Task: estimate the r2SCAN meta-GGA result for tetragonal trimagnesium dibismuthide (Mg3Bi2) in P42/nmc, no. 137.
Answer: net moment 0.00 μB/atom

Task: estimate the r²SCANh, of the electrons alone, at long wavelengths result for monoclinic Li2AgAuS2 in C2/m, no. 12.
Answer: birefringence 0.568 and refractive index 2.327